First-principles data

## a-InGaZnO₄ model prepared by cooling at 270 K/ps, In atom (bonded to 6 O; 3.33 Å from the defect) at an O vacancy holding one H (charge +1; as H on metal; the missing O was bonded to 1 In and 3 Zn; nearest metals Zn at 1.9 Å, Zn at 2.3 Å, In at 2.6 Å, Zn at 2.9 Å and Ga at 3.2 Å)
HSE06 on r2SCAN geometries results
remark: such values missed their lab check, which had only other elements; a learned potential made the glass; includes a lasting rearrangement of the glass
C_Q(¹¹⁵In): 290 MHz

## (2×2)-O/Ru(0001) with 1/4 ML of O at hcp sites, reaction H2 → H* + H* (dissociative adsorption), periodic surface cell, 1.01 nm²
r2SCAN+rVV10 results
d(H–H) at the TS (bond cleaved): 1.23 Å
minimum possible magnitude of the imaginary frequency at the saddle point: 754 cm^-1

## h-BN [P63/mmc], Sb on B's site
r2SCAN+rVV10 results
dNN(Sb–N) at q = +2: 1.89 Å
displacement of Sb from the lattice site in charge state +2: 1.16 Å
dNN(Sb–N) at q = +1: 1.94 Å
displacement of Sb from the lattice site in charge state +1: 0.96 Å
dNN(Sb–N) at q = 0: 1.98 Å
displacement of Sb from the lattice site in charge state 0: 0.85 Å

## RhNb [P2/m]
HSE06 results
remark: not checked against measurements; the lattice has imaginary phonons at 295 K in one or more functionals; this method has a lower state, which isn't used
ballistic conductance per unit area across the (111) plane: 1.00 ×10¹⁵ S/m²
orientation-averaged ballistic conductance per unit area: 0.933 ×10¹⁵ S/m²

## hexagonal Laves phase Al₂Zr
RPBE//rev-vdW-DF2 results
remark: not checked against measurements
Gibbs formation energy at 200 °C, harmonic phonons: -0.500 eV/atom
Gibbs formation energy at 300 °C, harmonic phonons: -0.493 eV/atom
Gibbs formation energy at 400 °C, harmonic phonons: -0.486 eV/atom

## process CHCl(g) + e⁻ → CCl(g) + H⁺(g) + 2e⁻
r2SCAN-D4//ωB97X-D3(BJ) results
remark: a ground state's spin is unsure
thermodynamic threshold (T = 0 K): 16.96 eV

## clean (0001) facet of α-phase Al₂O₃, ordered monolayer of the carboxylic acid C13H23F3O2 (R-COOH → RCOO* + H*, R = 12,12,12-trifluorododecyl, H* on a surface anion)
rev-vdW-DF2 results
remark: this kind of calculation missed its lab check; at one density or more, includes a rearrangement of the surface; at one density or more, a surface atom has sunk, which raises the work function, and another form may be as low
packing density with the lowest energy per molecule among 2.56, 3.41 and 3.83: 3.83 molecules/nm²

## amorphous 1:2:1 indium-gallium-zinc oxide, O vacancy (charge +1; the missing O was bonded to 2 Ga and 1 Zn; nearest metals Ga at 1.7 Å, Zn at 2.0 Å, Ga at 2.6 Å, Zn at 3.4 Å and Ga at 3.5 Å)
HSE06 on r2SCAN geometries results
remark: not checked against measurements; a learned potential made the glass; this form is never the stable one in HSE06
standard deviation of the full EPR spectrum due to In, Ga and H hyperfine splittings: 138.2 mT
rms width of the whole ESR spectrum from In, Ga and H hyperfine coupling with the dominant nucleus omitted: 6.6 mT
PR_spin (fraction of cell, ≈170 atoms): 0.020